We ran DFT-r2SCAN on a (100) film of In6Al (about 12 Å thick) and found that its DOS within ~0.2 eV of E$_{F}$ is 0.451 states/eV per atom.
When the (010) surface plane of orthorhombic NiPdSi$_{2}$ in Pmc2$_{1}$ (film thickness 5.9 Å) is calculated with DFT-PBEsol, the DOS within ~0.2 eV of E$_{F}$ is 0.570 states/eV per atom.
We ran RPBE on tetragonal tungsten digermanide in I4/mmm and found that its DOS within ~0.2 eV of E$_{F}$ is 0.264 states/eV per atom and its average band velocity magnitude at E$_{F}$ is 4.663 10⁵ m/s.
We ran DFT-r2SCAN on the (10$\bar{1}$0) surface plane of trigonal CoNi$_{2}$Si$_{6}$ in P$\bar{3}$m1 (film thickness 13.1 Å) and found that its DOS within ~0.2 eV of E$_{F}$ is 0.263 states/eV per atom.
When the (100) surface plane of monoclinic Ag$_{2}$Cu$_{3}$Ni in C2/m (film thickness 8.0 Å) is calculated with DFT-PBEsol, the DOS within ~0.2 eV of E$_{F}$ is 0.540 states/eV per atom.
When the (001) surface plane of ullmannite (nickel antimony sulfide) (film thickness 11.9 Å) is calculated with DFT-PBE, the DOS within ~0.2 eV of E$_{F}$ is 0.477 states/eV per atom.
We ran DFT-PBEsol on the (11$\bar{2}$0) surface plane of hexagonal titanium aluminide in P$\bar{6}$m2 (film thickness 4.3 Å) and found that its DOS within ~0.2 eV of E$_{F}$ is 1.177 states/eV per atom.
When a 2D slab of trigonal HfSTe in P3m1 (3 layers thick) is calculated with optB86b-vdW, the DOS within ~0.2 eV of E$_{F}$ is 0.223 states/eV per atom.
When the (100) surface plane of tetragonal Rh$_{2}$SnV in I4/mmm (film thickness 8.0 Å) is calculated with DFT-r2SCAN, the DOS within ~0.2 eV of E$_{F}$ is 0.651 states/eV per atom, the spin polarization near E$_{F}$ is 12.01 % and the maximum local spin moment is 2.027 μ_B.
When the (110) surface plane of orthorhombic IrO$_{5}$W in Amm2 (film thickness 6.8 Å) is calculated with DFT-PBE, the DOS within ~0.2 eV of E$_{F}$ is 0.378 states/eV per atom.
We ran DFT-PBEsol on the (001) surface plane of orthorhombic C$_{3}$Ta$_{2}$Ti in Immm (film thickness 14.0 Å) and found that its DOS within ~0.2 eV of E$_{F}$ is 0.322 states/eV per atom.
We ran DFT (LDA) on the (10-10) surface of VMoN2 in P63/mmc (4.8 Å film) and found that its DOS within ~0.2 eV of E$_{F}$ is 0.574 states/eV per atom.